{"formula": "Sc2GeO5", "sg": "C2/c", "case": "temperature: 300", "xc": "Boltzmann equation in the hybrid HSE06", "smallest principal value of the HSE06 BTE lattice thermal conductivity tensor at 300 K [W/m-K]": 9.17, "ratio of maximum to minimum directional lattice thermal conductivity at 300 K from the Boltzmann transport equation with HSE06": 1.17, "average fractional linewidth Γ/ω at T = 300 K from the HSE06 phonon BTE [%]": 1.24, "relative coherence contribution to the lattice thermal conductivity at 300 K (BTE, HSE06) [%]": 7.74}